First-principles data

Compound; Case; Theory; Remark; Gallium-71 quadrupolar coupling C_Q [MHz]
a-InGaO (In:Ga = 1:5); "Ga atom (bonded to 4 O; 2.35 Å from the defect) at an O vacancy holding one H (charge +1; as H on metal; the missing O was bonded to 3 Ga; nearest metals Ga at 2.0 Å, Ga at 2.2 Å, Ga at 2.7 Å, Ga at 3.0 Å and Ga at 3.3 Å)"; HSE06 on r²SCAN geometries; "such values missed their lab check; a learned potential made the glass; includes a lasting rearrangement of the glass"; 20.5